Simulation summary

Ru (Fm-3m), in compression along [100], other stresses relaxed by r²SCAN (remark: run without spin, though a magnetic state lies lower at the highest stress) => strain perpendicular to both the compression axis and [010] at 0.8% axial shortening 0.3 %, strain perpendicular to both the compression axis and [010] at 2% axial shortening 0.7 %, strain perpendicular to both the compression axis and [010] at 4% axial shortening 1.4 %, strain perpendicular to both the compression axis and [010] at 6% axial shortening 2.1 %, strain perpendicular to both the compression axis and [010] at 8% axial shortening 2.9 %